Simulation summary

1. V_O–H complex near the Si(001)/Al₂O₃ interface, 0.2 Å into the amorphous Al2O3 from interface 1, the upper (001) face of Si against Al2O3: hybrid DFT (HSE06) (remark: one site in one model; not checked against measurements) Eb(H) at constant q = 0 (vs. free H atom, Eb > 0 means bound) 1.32 eV, E_bind (isolated H atom reference, EF = E_VBM(Si), > 0 if bound) 2.39 eV, binding energy referenced to a single H atom in vacuum (Fermi level midway between the Si VBM and CBM, positive for exothermic binding) 1.82 eV
2. glassy SiO₂, reaction Si-O + H2O → Si-OH + H-O of one molecule with one Si-O bond, at one 1.62 Å bond picked as typical, with the attacked Si bonded to 4 O, and the leaving O to 2 Si at an angle of 128° to the bond: transition-state theory on r²SCAN+rVV10 (remark: not checked against measurements; a learned potential made the glass; no tunnelling or back reaction) common logarithm of the preexponential factor A in s⁻¹ (T = 25 °C, zero-point contribution included) 13.7, base-10 logarithm of the unimolecular rate constant in s⁻¹ for reaction of the pre-reactive complex at 400 °C 1.2, common logarithm of the rate per bond in s⁻¹ at sorption equilibrium with 1 bar of gas at 400 °C -3.3, common logarithm of the preexponential factor A in s⁻¹ (T = 400 °C, zero-point contribution included) 12.6, base-10 logarithm of the unimolecular rate constant in s⁻¹ for reaction of the pre-reactive complex at 900 °C 5.7, common logarithm of the rate per bond in s⁻¹ at sorption equilibrium with 1 bar of gas at 900 °C 0.4